Simulation summary

an Ag$_2$CdSiTe$_4$(100) slab (#121) (15.7 Å thick film) was studied in HSE, where its ionization potential equals 5.9 eV.
A sheet of Li2SeI6 (R-3) (2 layers) was studied in DFT-LDA, where its ionization potential equals 6.5 eV.